Relaxed structures from a DFT study of RuCp2 adsorbed on a free monolayer of WS2

They can include metastable forms and reference structures, such as a clean host or a free molecule. Learned potentials proposed many of the starting structures, and made any amorphous part.

A slab (C10H10RuS32W16), relaxed in r2SCAN+rVV10 with the first atom held:
69
Lattice="12.6823 0 0 -6.3411 10.9832 0 0 0 24" pbc="T T F"
S 1.585 0.915 5
S 4.756 0.915 5
S 7.925 0.915 5.001
S 11.096 0.915 5
S 0 3.661 5.001
S 3.169 3.662 5.001
S 6.34 3.66 5.001
S 9.51 3.66 5
S -1.585 6.407 5.001
S 1.584 6.406 5.002
S 4.754 6.407 5.001
S 7.926 6.406 5
S -3.171 9.153 5
S 0 9.151 5.001
S 3.17 9.151 5.001
S 6.342 9.153 4.999
W 0 1.829 6.562
W 3.17 1.83 6.562
W 6.34 1.83 6.564
W 9.511 1.83 6.563
W -1.587 4.575 6.561
W 1.585 4.577 6.565
W 4.755 4.576 6.563
W 7.925 4.576 6.563
W -3.172 7.323 6.562
W 0 7.321 6.565
W 3.168 7.321 6.564
W 6.342 7.323 6.561
W -4.756 10.068 6.563
W -1.586 10.068 6.562
W 1.585 10.068 6.563
W 4.757 10.068 6.561
S 1.585 0.916 8.126
S 4.755 0.915 8.126
S 7.926 0.914 8.127
S 11.097 0.915 8.125
S -0.003 3.66 8.123
S 3.171 3.659 8.124
S 6.34 3.661 8.127
S 9.51 3.66 8.125
S -1.588 6.405 8.123
S 1.584 6.407 8.132
S 4.757 6.409 8.123
S 7.926 6.407 8.125
S -3.171 9.152 8.126
S -0.002 9.155 8.124
S 3.172 9.153 8.123
S 6.341 9.153 8.125
H 1.373 4.183 10.588
H -0.457 7.352 10.592
H 3.716 5.53 10.653
H 1.882 8.706 10.654
C 1.901 4.501 11.474
C 3.139 5.214 11.509
C 0.084 7.649 11.477
C 1.32 8.364 11.511
Ru 1.592 6.42 12.462
C 1.484 4.276 12.822
C -0.319 7.4 12.825
C 3.487 5.429 12.877
C 1.682 8.556 12.879
H 0.588 3.758 13.13
H -1.214 6.883 13.133
H 4.37 5.935 13.234
H 2.563 9.067 13.235
C 2.464 4.848 13.689
C 0.669 7.961 13.691
H 2.439 4.84 14.767
H 0.651 7.942 14.77
